Simulation summary

BaTi5O11 [P2_1/c] was studied in r²SCAN, where its ε_inf equals 5.41.
Within BLYP, tetragonal CdP2 is found to have an ε_inf of 10.1. In the lab, CdP2 (tetragonal) shows an electronic permittivity of 7.7 (single crystal, along c, 300 K, infrared reflectivity oscillator fit).
Within r2SCAN+D3, BaNd2ZnO5 [I4/mcm] is found to have an ε_inf of 4.45.
Within revPBE, beta-GaS [P6_3/mmc] (remark: it relaxed far from the starting structure) is found to have an ε_inf of 4.45. When it is measured, the electronic permittivity is 6.7 (hexagonal, in the basal plane).